Simulation summary

Ta2NbV3C3 [P3m1] by r²SCAN → density 9.575 g/cm³, mean distance to the nearest neighbour 2.090 Å, lattice constant a 3.013 Å, lattice constant c 14.20 Å, mean distance from the V site to its 3 nearest neighbours 2.046 Å